Relaxed structures from a DFT study of Cu substituting for Ni at the Σ3 (111)[1-10] symmetric tilt grain boundary in fluorite NiSi2

They can include metastable forms and reference structures, such as a clean host or a free molecule. Learned potentials proposed many of the starting structures, and made any amorphous part.

A periodic cell (CuNi69Si140), relaxed in r2SCAN with the first 14 atoms held:
210
Lattice="9.5214 -3.2983 0 7.6171 6.5966 0 0 0 32.7343" pbc="T T T"
Si 1.904 0 1.201
Si 5.713 0 1.201
Si 9.521 0 1.201
Si 3.809 3.298 1.201
Si 7.617 3.298 1.201
Si 11.426 3.298 1.201
Si 15.234 3.298 1.201
Si 1.904 0 31.534
Si 5.713 0 31.534
Si 9.521 0 31.534
Si 3.809 3.298 31.534
Si 7.617 3.298 31.534
Si 11.426 3.298 31.534
Si 15.234 3.298 31.534
Ni 3.808 -1.098 2.079
Ni 7.617 -1.097 2.079
Ni 11.425 -1.097 2.079
Ni 5.713 2.2 2.079
Ni 9.521 2.201 2.08
Ni 13.33 2.201 2.079
Ni 7.617 5.499 2.079
Si 9.521 -2.196 2.655
Si 3.808 1.102 2.655
Si 7.618 1.102 2.657
Si 11.425 1.102 2.657
Si 5.713 4.4 2.655
Si 9.521 4.4 2.657
Si 13.33 4.4 2.655
Si 3.803 -1.104 4.309
Si 7.613 -1.104 4.309
Si 11.421 -1.102 4.309
Si 5.71 2.194 4.309
Si 9.517 2.195 4.31
Si 13.325 2.195 4.309
Si 7.612 5.493 4.309
Ni 9.518 -2.203 5.109
Ni 3.804 1.096 5.107
Ni 7.614 1.094 5.112
Ni 11.422 1.098 5.112
Ni 5.708 4.393 5.108
Ni 9.515 4.393 5.112
Ni 13.325 4.395 5.108
Si 1.9 -0.004 5.831
Si 5.708 -0.004 5.83
Si 9.518 -0.005 5.833
Si 3.804 3.293 5.83
Si 7.611 3.293 5.832
Si 11.421 3.296 5.833
Si 15.229 3.294 5.827
Si 9.516 -2.207 7.412
Si 3.801 1.091 7.412
Si 7.612 1.089 7.416
Si 11.419 1.094 7.416
Si 5.704 4.388 7.412
Si 9.511 4.389 7.416
Si 13.322 4.391 7.412
Ni 1.899 -0.008 8.181
Ni 5.705 -0.007 8.18
Ni 9.52 -0.011 8.184
Ni 3.801 3.289 8.18
Ni 7.606 3.287 8.184
Ni 11.418 3.296 8.184
Ni 15.227 3.29 8.174
Si 7.612 -1.108 8.941
Si 9.516 2.191 8.944
Si 13.324 2.191 8.941
Si 7.611 5.488 8.941
Si 3.804 -1.103 8.953
Si 11.424 -1.11 8.953
Si 5.703 2.189 8.953
Si 1.893 -0.014 10.526
Si 5.708 -0.013 10.526
Si 9.52 -0.014 10.53
Si 3.8 3.29 10.526
Si 7.604 3.281 10.53
Si 11.415 3.293 10.53
Si 15.226 3.286 10.52
Ni 7.611 -1.112 11.244
Ni 9.512 2.186 11.248
Ni 13.32 2.189 11.244
Ni 7.606 5.482 11.245
Ni 3.8 -1.103 11.268
Ni 11.424 -1.117 11.267
Ni 5.696 2.182 11.267
Si 9.509 -2.216 12.047
Si 7.614 1.084 12.049
Si 11.416 1.093 12.049
Si 5.701 4.391 12.047
Si 9.508 4.382 12.049
Si 13.328 4.385 12.047
Si 3.8 1.087 12.069
Si 3.797 -1.149 13.705
Si 7.617 -1.122 13.685
Si 11.389 -1.103 13.705
Si 5.728 2.195 13.706
Si 9.51 2.18 13.702
Si 13.318 2.192 13.685
Si 7.597 5.472 13.686
Ni 9.509 -2.223 14.28
Ni 7.61 1.079 14.281
Ni 11.416 1.086 14.281
Ni 5.697 4.385 14.281
Ni 9.507 4.378 14.281
Ni 13.326 4.382 14.28
Cu 3.797 1.081 14.414
Si 1.824 -0.058 15.197
Si 5.774 -0.056 15.197
Si 9.504 -0.014 15.173
Si 13.319 0.066 15.197
Si 7.612 3.287 15.172
Si 11.418 3.275 15.173
Si 15.224 3.282 15.172
Si 1.894 -0.016 17.588
Si 5.705 -0.015 17.588
Si 9.512 -0.015 17.575
Si 3.799 3.285 17.589
Si 7.607 3.284 17.575
Si 11.417 3.284 17.575
Si 15.225 3.284 17.575
Ni 9.512 -2.215 18.456
Ni 3.799 1.083 18.451
Ni 7.608 1.084 18.455
Ni 11.416 1.083 18.455
Ni 5.704 4.381 18.456
Ni 9.512 4.381 18.455
Ni 13.32 4.382 18.456
Si 3.799 -1.117 19.034
Si 7.609 -1.116 19.035
Si 11.415 -1.115 19.034
Si 5.705 2.183 19.035
Si 9.512 2.183 19.032
Si 13.321 2.184 19.035
Si 7.607 5.48 19.035
Si 9.516 -2.209 20.685
Si 3.803 1.09 20.682
Si 7.612 1.089 20.685
Si 11.42 1.091 20.685
Si 5.707 4.388 20.685
Si 9.515 4.387 20.685
Si 13.325 4.388 20.685
Ni 3.803 -1.109 21.484
Ni 7.612 -1.109 21.486
Ni 11.42 -1.109 21.484
Ni 5.707 2.189 21.484
Ni 9.516 2.189 21.486
Ni 13.324 2.189 21.486
Ni 7.611 5.487 21.486
Si 1.899 -0.01 22.206
Si 5.708 -0.01 22.206
Si 9.517 -0.01 22.207
Si 3.803 3.289 22.206
Si 7.612 3.288 22.207
Si 11.42 3.289 22.207
Si 15.229 3.289 22.208
Si 3.803 -1.106 23.79
Si 7.612 -1.107 23.79
Si 11.421 -1.107 23.79
Si 5.708 2.191 23.79
Si 9.516 2.191 23.79
Si 13.325 2.192 23.791
Si 7.612 5.49 23.79
Ni 1.898 -0.007 24.555
Ni 5.707 -0.008 24.556
Ni 9.516 -0.007 24.556
Ni 3.803 3.291 24.556
Ni 7.611 3.291 24.556
Ni 11.42 3.291 24.556
Ni 15.228 3.291 24.557
Si 9.515 -2.206 25.322
Si 3.802 1.092 25.322
Si 7.61 1.092 25.322
Si 11.419 1.092 25.322
Si 5.706 4.39 25.322
Si 9.514 4.39 25.322
Si 13.323 4.391 25.322
Si 1.897 -0.006 26.905
Si 5.706 -0.006 26.905
Si 9.515 -0.006 26.905
Si 3.802 3.292 26.906
Si 7.61 3.292 26.905
Si 11.419 3.293 26.905
Si 15.227 3.293 26.906
Ni 9.515 -2.204 27.627
Ni 3.802 1.094 27.626
Ni 7.611 1.094 27.626
Ni 11.419 1.094 27.626
Ni 5.707 4.392 27.627
Ni 9.515 4.392 27.626
Ni 13.323 4.392 27.627
Si 3.802 -1.105 28.427
Si 7.611 -1.105 28.427
Si 11.42 -1.105 28.427
Si 5.707 2.193 28.427
Si 9.515 2.193 28.427
Si 13.324 2.193 28.427
Si 7.611 5.492 28.427
Si 9.521 -2.197 30.08
Si 3.808 1.101 30.08
Si 7.616 1.101 30.08
Si 11.425 1.101 30.08
Si 5.712 4.399 30.08
Si 9.521 4.399 30.08
Si 13.329 4.399 30.08
Ni 3.808 -1.098 30.656
Ni 7.616 -1.098 30.656
Ni 11.425 -1.098 30.656
Ni 5.712 2.2 30.656
Ni 9.521 2.2 30.656
Ni 13.329 2.2 30.655
Ni 7.616 5.499 30.656

A slab (CuNi69Si140), relaxed in r2SCAN with the first 14 atoms held:
210
Lattice="9.5214 -3.2983 0 7.6171 6.5966 0 0 0 43.03" pbc="T T F"
Si 1.901 0.006 20.323
Si 5.709 0.006 20.323
Si 9.518 0.006 20.323
Si 13.326 0.006 20.323
Si 7.613 3.304 20.323
Si 11.422 3.304 20.323
Si 15.231 3.304 20.323
Si 1.901 0.006 22.709
Si 5.709 0.006 22.709
Si 9.518 0.006 22.709
Si 13.326 0.006 22.709
Si 7.613 3.304 22.709
Si 11.422 3.304 22.709
Si 15.231 3.304 22.709
Si 1.919 0.015 6.49
Si 5.727 0.015 6.49
Si 9.536 0.015 6.49
Si 13.345 0.015 6.49
Si 7.632 3.313 6.49
Si 11.44 3.313 6.49
Si 15.249 3.313 6.49
Ni 9.535 -2.183 7.197
Ni 3.822 1.115 7.197
Ni 7.63 1.115 7.197
Ni 11.439 1.115 7.197
Ni 5.726 4.413 7.197
Ni 9.535 4.413 7.197
Ni 13.343 4.413 7.197
Si 3.822 -1.083 7.889
Si 7.631 -1.083 7.889
Si 11.439 -1.083 7.889
Si 5.726 2.215 7.889
Si 9.535 2.215 7.889
Si 13.344 2.215 7.889
Si 7.631 5.513 7.889
Si 9.532 -2.187 9.478
Si 3.82 1.111 9.478
Si 7.628 1.111 9.478
Si 11.437 1.111 9.478
Si 5.724 4.41 9.478
Si 9.532 4.41 9.478
Si 13.341 4.41 9.478
Ni 3.819 -1.088 10.26
Ni 7.628 -1.088 10.259
Ni 11.436 -1.088 10.26
Ni 5.724 2.211 10.26
Ni 9.532 2.211 10.26
Ni 13.341 2.211 10.26
Ni 7.628 5.509 10.26
Si 1.914 0.011 11.03
Si 5.723 0.011 11.03
Si 9.531 0.011 11.03
Si 13.34 0.011 11.03
Si 7.627 3.31 11.03
Si 11.435 3.31 11.03
Si 15.244 3.31 11.03
Si 3.813 -1.09 12.583
Si 7.621 -1.09 12.583
Si 11.43 -1.09 12.583
Si 5.717 2.208 12.583
Si 9.526 2.208 12.583
Si 13.334 2.208 12.583
Si 7.621 5.506 12.583
Ni 1.908 0.01 13.361
Ni 5.717 0.01 13.361
Ni 9.526 0.01 13.361
Ni 13.334 0.01 13.361
Ni 7.621 3.309 13.361
Ni 11.43 3.309 13.361
Ni 15.238 3.309 13.361
Si 9.525 -2.189 14.131
Si 3.812 1.11 14.131
Si 7.62 1.11 14.131
Si 11.429 1.11 14.131
Si 5.716 4.408 14.131
Si 9.525 4.408 14.131
Si 13.333 4.408 14.131
Si 1.902 0.007 15.706
Si 5.711 0.007 15.706
Si 9.519 0.007 15.706
Si 13.328 0.007 15.706
Si 7.615 3.306 15.706
Si 11.424 3.306 15.706
Si 15.232 3.306 15.706
Ni 9.519 -2.192 16.434
Ni 3.806 1.107 16.433
Ni 7.614 1.107 16.434
Ni 11.423 1.107 16.434
Ni 5.71 4.405 16.434
Ni 9.519 4.405 16.434
Ni 13.327 4.405 16.434
Si 3.806 -1.091 17.224
Si 7.615 -1.091 17.224
Si 11.423 -1.091 17.224
Si 5.71 2.207 17.224
Si 9.519 2.207 17.224
Si 13.328 2.207 17.224
Si 7.615 5.505 17.224
Si 9.518 -2.196 18.884
Si 3.805 1.102 18.884
Si 7.614 1.102 18.884
Si 11.422 1.103 18.884
Si 5.71 4.401 18.884
Si 9.518 4.401 18.884
Si 13.327 4.401 18.884
Ni 3.806 -1.096 19.449
Ni 7.614 -1.096 19.449
Ni 11.423 -1.096 19.449
Ni 5.71 2.203 19.449
Ni 9.518 2.203 19.449
Ni 13.327 2.202 19.449
Ni 7.614 5.501 19.449
Ni 3.805 -1.096 23.582
Ni 7.613 -1.095 23.582
Ni 11.422 -1.095 23.582
Ni 5.71 2.203 23.582
Ni 9.517 2.203 23.582
Ni 13.326 2.203 23.582
Ni 7.614 5.501 23.582
Si 9.517 -2.196 24.148
Si 3.804 1.103 24.147
Si 7.613 1.103 24.149
Si 11.421 1.103 24.149
Si 5.709 4.401 24.148
Si 9.517 4.401 24.149
Si 13.326 4.401 24.148
Si 3.802 -1.092 25.808
Si 7.612 -1.091 25.807
Si 11.42 -1.09 25.808
Si 5.708 2.207 25.808
Si 9.516 2.207 25.808
Si 13.324 2.208 25.808
Si 7.612 5.505 25.808
Ni 9.515 -2.191 26.596
Ni 3.802 1.107 26.593
Ni 7.612 1.107 26.599
Ni 11.419 1.108 26.599
Ni 5.706 4.405 26.596
Ni 9.514 4.405 26.6
Ni 13.324 4.406 26.596
Si 1.899 0.008 27.326
Si 5.706 0.008 27.326
Si 9.516 0.007 27.328
Si 13.324 0.007 27.326
Si 7.61 3.306 27.328
Si 11.42 3.307 27.328
Si 15.229 3.306 27.325
Si 9.521 -2.189 28.899
Si 3.807 1.111 28.896
Si 7.618 1.11 28.902
Si 11.424 1.113 28.902
Si 5.71 4.409 28.9
Si 9.518 4.408 28.903
Si 13.329 4.41 28.899
Ni 1.906 0.011 29.669
Ni 5.711 0.013 29.67
Ni 9.524 0.008 29.675
Ni 13.328 0.01 29.669
Ni 7.612 3.308 29.675
Ni 11.426 3.314 29.674
Ni 15.233 3.31 29.67
Si 7.616 -1.088 30.447
Si 9.521 2.209 30.445
Si 13.329 2.209 30.446
Si 7.617 5.508 30.446
Si 3.809 -1.085 30.454
Si 11.427 -1.091 30.455
Si 5.708 2.208 30.456
Si 1.906 0.011 31.997
Si 5.718 0.012 31.998
Si 9.528 0.01 32.005
Si 13.333 0.014 31.998
Si 7.616 3.308 32.005
Si 11.429 3.315 32.005
Si 15.237 3.311 32
Ni 3.813 -1.08 32.786
Ni 7.621 -1.086 32.769
Ni 11.435 -1.09 32.787
Ni 5.711 2.209 32.789
Ni 9.526 2.212 32.764
Ni 13.334 2.212 32.768
Ni 7.621 5.51 32.767
Si 9.522 -2.187 33.548
Si 7.626 1.111 33.548
Si 11.429 1.117 33.548
Si 5.718 4.416 33.548
Si 9.523 4.408 33.547
Si 13.338 4.409 33.548
Si 3.812 1.112 33.565
Si 7.626 -1.081 35.135
Si 9.528 2.215 35.135
Si 13.333 2.216 35.135
Si 7.624 5.511 35.133
Si 3.818 -1.088 35.16
Si 11.426 -1.083 35.16
Si 5.723 2.221 35.161
Ni 9.523 -2.185 35.83
Ni 7.623 1.119 35.83
Ni 11.428 1.113 35.83
Ni 5.719 4.419 35.83
Ni 9.53 4.412 35.828
Ni 13.34 4.412 35.831
Cu 3.815 1.116 36.005
Si 9.518 0.019 36.544
Si 7.633 3.321 36.543
Si 11.434 3.303 36.544
Si 15.241 3.314 36.538
Si 1.847 -0.02 36.621
Si 5.783 -0.023 36.623
Si 13.339 0.089 36.623
